gaseous YCp2(SiH3)⁺, doublet, rearranged, cation of: bis(cyclopentadienyl)(silyl)yttrium
functional: ωB97X-D3(BJ)
smallest Y–C separation: 2.548 angstrom
Y–Si distance: 2.986 angstrom